DFT results

HSE gives ordered BeSi$_{0.5}$Ge$_{0.5}$P$_{1.5}$Sb$_{0.5}$ (P1) a ρ of 3.706 g cm⁻³, an average distance from each atom to its closest neighbor of 2.231 Å, a lattice parameter a of 5.308 Å, a lattice parameter b of 5.315 Å, a cell length c of 6.476 Å and an average bond length from Ge to its 4 closest atoms of 2.400 Å.

GLLB-SC predicts that PbZnSSe (P3m1) has a reciprocal of the direction-averaged inverse hole effective mass of 0.935 m_e.